First-principles data

r2SCAN predicts that Zr on Si's site paired with one Si vacancy in ZrSi in Cmcm (remark: not checked against measurements) has a migration volume (along c) of 6.1 Å³, a Vineyard attempt frequency (along c) of 20 THz and a magnitude of the saddle's imaginary frequency (along c) of 1.5 THz.